Simulation summary

fluorinated MgO(111), with 13.1 F per nm², reaction Mg(CH3)* + F* → Mg vacancy + MgF(CH3)(g) at a top Mg atom (originally bonded to 3 O and 3 F), 1.22 nm² surface cell by r2SCAN+rVV10 (remark: not checked against measurements) => ΔE_des of the etch product 6.02 eV
bare Ir(111), C atom (bonded to H, 2 C and Ir; one of 5 alike) of intact adsorbed (1,5-cyclooctadiene)(ethylcyclopentadienyl)iridium, coverage 0.63 per nm² by r2SCAN ΔSCF on r2SCAN+rVV10 geometries (remark: not checked against measurements; partly dissociated, with a bond stretched by over 18%) => core-level C 1s binding-energy shift (relative to C bonded to H, 2 C and Ir in gaseous Ir(EtCp)(cod), a mean over 5 such atoms, after adding the adsorbate-free surface's work function) -0.51 eV, initial-state part of the C 1s shift (relative to C bonded to H, 2 C and Ir in gaseous Ir(EtCp)(cod), a mean over 5 such atoms, after adding the adsorbate-free surface's work function) 1.88 eV, final-state (screening) part of the C 1s shift (relative to C bonded to H, 2 C and Ir in gaseous Ir(EtCp)(cod), a mean over 5 such atoms, after adding the adsorbate-free surface's work function) -2.39 eV
gas-phase protolysis Pt(MeCp)(CH3)F2 + HF → Pt(MeCp)F3 + CH4 by ωB97X-D3(BJ) => d(Pt–F) of the new bond in the first product 1.95 angstrom, Mayer bond order of the new Pt-F bond in the first product 0.68, Hirshfeld stockholder charge on the first product's platinum atom 0.67 e, new H–C bond length in the second product 1.10 angstrom, BO_Mayer(H–C) of the new bond in product 2 1.00
reaction Hf(CH3)2Cp2* + H* → Hf(CH3)Cp2* + CH4* on Si-terminated HfSi(210) (axes b < c < a) by harmonic transition-state theory on rev-vdW-DF2 (remark: this method missed its lab check on barriers; the saddle is only one stage's, and another may be higher; DFT didn't follow the whole path) => log10 of the forward rate coefficient in s⁻¹ per surface site at 200 °C, for unit coverages of the reactants -2.6, log10 of the forward rate coefficient in s⁻¹ per surface site at 300 °C, for unit coverages of the reactants 0.2, log10 of the forward rate coefficient in s⁻¹ per surface site at 400 °C, for unit coverages of the reactants 2.1, log10(k_rev/s⁻¹) at 300 °C, per site at unit coverages -7.8